DFT results

formula  method  remark  result
film of rhombohedral HgIn(01-12) on fcc Ni(100)  r2SCAN+rVV10  -  ideal work of separation 2.84 J m-2; d_min (film–substrate) 2.57 Å; contact potential difference V_CPD -1.04 eV
film of hexagonal NbAu2(10-10) on rhombohedral PdCoO2(01-12)  r2SCAN+rVV10  -  ideal work of separation 3.77 J m-2; d_min (film–substrate) 1.93 Å; contact potential difference V_CPD -1.07 eV
film of hexagonal SrPd5(10-10) on SiC(110) (F-43m)  r2SCAN+rVV10  this method failed a lab check: work of separation  ideal work of separation 3.12 J m-2
film of orthorhombic K2PtS2(011) on tetragonal Cu2ZnGeSe4(001)  r2SCAN+rVV10  -  ideal work of separation 0.72 J m-2; d_min (film–substrate) 2.23 Å; interface dipole barrier -2.04 eV
film of hexagonal NiAs(10-10) on monoclinic Y2SiO5(11-1)  r2SCAN+rVV10  this method failed a lab check: work of separation  ideal work of separation 0.70 J m-2
film of fluorite-type PtIn2(110) on cubic BeSe(110)  r2SCAN+rVV10  this method failed a lab check: work of separation  ideal work of separation 0.48 J m-2
film of orthorhombic perovskite CaMnO3(010) on hexagonal GaN(11-20)  r2SCAN+rVV10  -  ideal work of separation 3.11 J m-2; d_min (film–substrate) 1.90 Å; interface dipole barrier 0.86 eV
film of rhombohedral Sb2Te3(0001) on rhombohedral GeTe(11-20)  r2SCAN+rVV10  -  ideal work of separation 0.31 J m-2; d_min (film–substrate) 3.36 Å; interface dipole barrier -0.07 eV
Pt(001)/fluorite-structured ThO2(111)  r2SCAN+rVV10  this method failed a lab check: a work of adhesion's change between two substrates  ideal work of separation 1.49 J m-2; work of adhesion (capped at twice the metal surface energy) 1.49 J m-2; contact angle 114 °
film of tetragonal Zr3Ge(110) on rhombohedral MoS2(0001)  r2SCAN+rVV10  this method failed a lab check: work of separation  ideal work of separation 2.58 J m-2
Fd-3m ZrW2(110) on Cmce BaB2Se6(001)  r2SCAN+rVV10  this method failed a lab check: work of separation  ideal work of separation 2.98 J m-2
film of rhombohedral Sb(0001) on cubic InAs(111)A  r2SCAN+rVV10  this method failed a lab check: work of separation  ideal work of separation 0.50 J m-2
Pm-3m BaZrO3(100) on Pnma SrZrO3(010)  r2SCAN+rVV10  -  ideal work of separation 2.82 J m-2; d_min (film–substrate) 2.08 Å; interface dipole barrier 1.38 eV
Pm-3m HoMg(110) on P3121 Te(10-10)  r2SCAN+rVV10  this method failed a lab check: work of separation  ideal work of separation 2.41 J m-2
film of tetragonal AlInP2(100) [zincblende (110)] on monoclinic Nb2O5(100)  r2SCAN+rVV10  -  ideal work of separation 0.83 J m-2; d_min (film–substrate) 1.71 Å; interface dipole barrier -0.18 eV
film of tetragonal BaTiO3(110) on cubic AlAs(110)  r2SCAN+rVV10  -  ideal work of separation 1.64 J m-2; d_min (film–substrate) 1.81 Å; interface dipole barrier -2.07 eV
Pnma GeS(001) on P-3m1 ThCu2P2(0001)  r2SCAN+rVV10  -  ideal work of separation 0.50 J m-2; d_min (film–substrate) 2.37 Å; interface dipole barrier -0.50 eV
film of trigonal Sc2C(0001) on orthorhombic LaAsTe(001)  r2SCAN+rVV10  this method failed a lab check: work of separation  ideal work of separation 2.03 J m-2
film of hexagonal Ta4AlC3(0001) on cubic HfO2(111)  r2SCAN+rVV10  this method failed a lab check: work of separation  ideal work of separation 1.69 J m-2
film of trigonal PtSe2(0001) on α-Li2O(111)  r2SCAN+rVV10  this method failed a lab check: work of separation  ideal work of separation 0.35 J m-2
film of monoclinic TaAs2(20-1) on ferroelectric orthorhombic HfO2(100)  r2SCAN+rVV10  this method failed a lab check: work of separation  ideal work of separation 1.28 J m-2
Pnma NiGe(001) on Fm-3m Li2Se(111)  r2SCAN+rVV10  this method failed a lab check: work of separation  ideal work of separation 0.53 J m-2
film of P-AuBr(001) on trigonal SrMg2As2(10-11)  r2SCAN+rVV10  -  ideal work of separation 0.27 J m-2; d_min (film–substrate) 2.83 Å; interface dipole barrier 0.11 eV
film of tetragonal PrOBr(001) on tetragonal Sr4P2O(001)  r2SCAN+rVV10  -  ideal work of separation 0.28 J m-2; d_min (film–substrate) 3.25 Å; interface dipole barrier 0.20 eV